At the DFT-r2SCAN level, trigonal Ag2GaAl2 (P-3m1) shows a bare plasma frequency ωpl of 7.05 eV, an RMS Fermi velocity of 9.49 ×10⁵ m/s, an interconnect figure of merit ρλ of 10.3 ×10⁻¹⁶ Ω m², an ωp,min of 5.76 eV, a maximum plasma frequency of 7.62 eV and a resistivity–mean free path product along the best axis of 9.13 ×10⁻¹⁶ Ω m².
At the DFT-r2SCAN level, monoclinic La8RuAl2 (C2/m) shows a bare plasma frequency ωpl of 2.29 eV, an RMS Fermi velocity of 2.76 ×10⁵ m/s, an interconnect figure of merit ρλ of 27.7 ×10⁻¹⁶ Ω m², an ωp,min of 2.00 eV, a maximum plasma frequency of 2.68 eV and a resistivity–mean free path product along the best axis of 21.2 ×10⁻¹⁶ Ω m².
At the DFT-r2SCAN level, orthorhombic NbCrGa (Amm2) shows a bare plasma frequency ωpl of 1.28 eV, an RMS Fermi velocity of 1.17 ×10⁵ m/s, an interconnect figure of merit ρλ of 38.6 ×10⁻¹⁶ Ω m², an ωp,min of 1.26 eV, a maximum plasma frequency of 1.30 eV and a resistivity–mean free path product along the best axis of 36.6 ×10⁻¹⁶ Ω m².
According to DFT-r2SCAN, tetragonal TiPt12Sn3 (P4/mmm) has a bare plasma frequency ωpl of 2.04 eV, an RMS Fermi velocity of 2.90 ×10⁵ m/s, an interconnect figure of merit ρλ of 36.6 ×10⁻¹⁶ Ω m², an ωp,min of 1.80 eV, a maximum plasma frequency of 2.15 eV and a resistivity–mean free path product along the best axis of 33.2 ×10⁻¹⁶ Ω m².
At the DFT-r2SCAN level, tetragonal Hf4AlP (I422) shows a bare plasma frequency ωpl of 2.87 eV, an RMS Fermi velocity of 4.23 ×10⁵ m/s, an interconnect figure of merit ρλ of 26.5 ×10⁻¹⁶ Ω m², an ωp,min of 2.54 eV, a maximum plasma frequency of 3.42 eV and a resistivity–mean free path product along the best axis of 18.3 ×10⁻¹⁶ Ω m².
At the DFT-r2SCAN level, Ti5Sb3P (P63/mcm) shows a bare plasma frequency ωpl of 2.64 eV, an RMS Fermi velocity of 2.59 ×10⁵ m/s, an interconnect figure of merit ρλ of 19.5 ×10⁻¹⁶ Ω m², an ωp,min of 2.57 eV, a maximum plasma frequency of 2.79 eV and a resistivity–mean free path product along the best axis of 16.9 ×10⁻¹⁶ Ω m².
At the r²SCAN+U level, tetragonal Sr2NiO3Cl (P4/nmm) shows a bare plasma frequency ωpl of 1.24 eV, an RMS Fermi velocity of 2.23 ×10⁵ m/s, an interconnect figure of merit ρλ of 79.4 ×10⁻¹⁶ Ω m², an ωp,min of 0.15 eV, a maximum plasma frequency of 1.51 eV and a resistivity–mean free path product along the best axis of 53.4 ×10⁻¹⁶ Ω m².
According to DFT-r2SCAN, monoclinic NbMn2Pd8 (C2/m) has a bare plasma frequency ωpl of 2.12 eV, an RMS Fermi velocity of 2.27 ×10⁵ m/s, an interconnect figure of merit ρλ of 29.0 ×10⁻¹⁶ Ω m², an ωp,min of 1.97 eV, a maximum plasma frequency of 2.30 eV and a resistivity–mean free path product along the best axis of 24.2 ×10⁻¹⁶ Ω m².
At the DFT-r2SCAN level, monoclinic Hf6GeAs3P2 (C2/m) shows a bare plasma frequency ωpl of 3.85 eV, an RMS Fermi velocity of 5.61 ×10⁵ m/s, an interconnect figure of merit ρλ of 20.1 ×10⁻¹⁶ Ω m², an ωp,min of 2.77 eV, a maximum plasma frequency of 4.87 eV and a resistivity–mean free path product along the best axis of 13.5 ×10⁻¹⁶ Ω m².
At the DFT-r2SCAN level, orthorhombic SrLaCu10 (Pmmm) shows a bare plasma frequency ωpl of 4.54 eV, an RMS Fermi velocity of 5.18 ×10⁵ m/s, an interconnect figure of merit ρλ of 13.8 ×10⁻¹⁶ Ω m², an ωp,min of 3.59 eV, a maximum plasma frequency of 5.92 eV and a resistivity–mean free path product along the best axis of 9.15 ×10⁻¹⁶ Ω m².
At the DFT-r2SCAN level, orthorhombic Mg8IrAg2 (Immm) shows a bare plasma frequency ωpl of 4.99 eV, an RMS Fermi velocity of 7.59 ×10⁵ m/s, an interconnect figure of merit ρλ of 15.7 ×10⁻¹⁶ Ω m², an ωp,min of 3.88 eV, a maximum plasma frequency of 5.95 eV and a resistivity–mean free path product along the best axis of 12.0 ×10⁻¹⁶ Ω m².
According to DFT-r2SCAN, Nb2Mn3Ga (C2) has a bare plasma frequency ωpl of 1.85 eV, an RMS Fermi velocity of 1.60 ×10⁵ m/s, an interconnect figure of merit ρλ of 24.2 ×10⁻¹⁶ Ω m², an ωp,min of 1.65 eV, a maximum plasma frequency of 1.96 eV and a resistivity–mean free path product along the best axis of 22.1 ×10⁻¹⁶ Ω m².
According to DFT-r2SCAN, tetragonal YRhIn5 (P4/mmm) has a bare plasma frequency ωpl of 4.87 eV, an RMS Fermi velocity of 8.32 ×10⁵ m/s, an interconnect figure of merit ρλ of 18.3 ×10⁻¹⁶ Ω m², an ωp,min of 4.04 eV, a maximum plasma frequency of 5.24 eV and a resistivity–mean free path product along the best axis of 16.1 ×10⁻¹⁶ Ω m².
At the DFT-r2SCAN level, La2Ni3 (Immm) shows a bare plasma frequency ωpl of 2.81 eV, an RMS Fermi velocity of 3.34 ×10⁵ m/s, an interconnect figure of merit ρλ of 22.0 ×10⁻¹⁶ Ω m², an ωp,min of 2.27 eV, a maximum plasma frequency of 3.16 eV and a resistivity–mean free path product along the best axis of 17.7 ×10⁻¹⁶ Ω m².
According to DFT-r2SCAN, TiAuGa2 (P4/mmm) has a bare plasma frequency ωpl of 4.88 eV, an RMS Fermi velocity of 5.56 ×10⁵ m/s, an interconnect figure of merit ρλ of 12.6 ×10⁻¹⁶ Ω m², an ωp,min of 4.72 eV, a maximum plasma frequency of 5.18 eV and a resistivity–mean free path product along the best axis of 10.8 ×10⁻¹⁶ Ω m².
According to DFT-r2SCAN, tetragonal Eu2Ni4GeSi3 (P4mm) has a bare plasma frequency ωpl of 3.65 eV, an RMS Fermi velocity of 3.05 ×10⁵ m/s, an interconnect figure of merit ρλ of 12.5 ×10⁻¹⁶ Ω m², an ωp,min of 2.99 eV, a maximum plasma frequency of 3.94 eV and a resistivity–mean free path product along the best axis of 10.9 ×10⁻¹⁶ Ω m².
At the DFT-r2SCAN level, La3Al2Si3 (Cmcm) shows a bare plasma frequency ωpl of 2.13 eV, an RMS Fermi velocity of 3.14 ×10⁵ m/s, an interconnect figure of merit ρλ of 37.8 ×10⁻¹⁶ Ω m², an ωp,min of 1.87 eV, a maximum plasma frequency of 2.38 eV and a resistivity–mean free path product along the best axis of 30.5 ×10⁻¹⁶ Ω m².
At the r²SCAN+rVV10 level, tetragonal Ba2ScPd3Sb4 (P-4m2) shows a bare plasma frequency ωpl of 2.71 eV, an RMS Fermi velocity of 4.62 ×10⁵ m/s, an interconnect figure of merit ρλ of 38.5 ×10⁻¹⁶ Ω m², an ωp,min of 1.24 eV, a maximum plasma frequency of 3.20 eV and a resistivity–mean free path product along the best axis of 29.1 ×10⁻¹⁶ Ω m².
According to DFT-r2SCAN, orthorhombic Sr5CaZn6 (Cmmm) has a bare plasma frequency ωpl of 4.24 eV, an RMS Fermi velocity of 5.40 ×10⁵ m/s, an interconnect figure of merit ρλ of 16.6 ×10⁻¹⁶ Ω m², an ωp,min of 3.93 eV, a maximum plasma frequency of 4.49 eV and a resistivity–mean free path product along the best axis of 15.8 ×10⁻¹⁶ Ω m².
According to DFT-r2SCAN, tetragonal EuCo2As2 (I4/mmm) has a bare plasma frequency ωpl of 3.54 eV, an RMS Fermi velocity of 3.99 ×10⁵ m/s, an interconnect figure of merit ρλ of 16.0 ×10⁻¹⁶ Ω m², an ωp,min of 3.31 eV, a maximum plasma frequency of 3.97 eV and a resistivity–mean free path product along the best axis of 13.3 ×10⁻¹⁶ Ω m².
At the DFT-r2SCAN level, orthorhombic Zr3Pt3ZnAl2 (Amm2) shows a bare plasma frequency ωpl of 3.47 eV, an RMS Fermi velocity of 3.86 ×10⁵ m/s, an interconnect figure of merit ρλ of 18.7 ×10⁻¹⁶ Ω m², an ωp,min of 1.33 eV, a maximum plasma frequency of 5.55 eV and a resistivity–mean free path product along the best axis of 8.04 ×10⁻¹⁶ Ω m².
At the DFT-r2SCAN level, orthorhombic BaVSeS2 (Amm2) shows a bare plasma frequency ωpl of 1.50 eV, an RMS Fermi velocity of 2.15 ×10⁵ m/s, an interconnect figure of merit ρλ of 52.0 ×10⁻¹⁶ Ω m², an ωp,min of 0.60 eV, a maximum plasma frequency of 2.17 eV and a resistivity–mean free path product along the best axis of 24.9 ×10⁻¹⁶ Ω m².
At the DFT-r2SCAN level, tetragonal CmZnAl3 (I4mm) shows a bare plasma frequency ωpl of 3.41 eV, an RMS Fermi velocity of 4.87 ×10⁵ m/s, an interconnect figure of merit ρλ of 22.4 ×10⁻¹⁶ Ω m², an ωp,min of 3.40 eV, a maximum plasma frequency of 3.43 eV and a resistivity–mean free path product along the best axis of 22.3 ×10⁻¹⁶ Ω m².
According to r²SCAN+U, rhombohedral K2LiNiCl6 (R-3m) has a bare plasma frequency ωpl of 1.06 eV, an RMS Fermi velocity of 2.09 ×10⁵ m/s, an interconnect figure of merit ρλ of 96.5 ×10⁻¹⁶ Ω m², an ωp,min of 0.06 eV, a maximum plasma frequency of 1.29 eV and a resistivity–mean free path product along the best axis of 64.4 ×10⁻¹⁶ Ω m².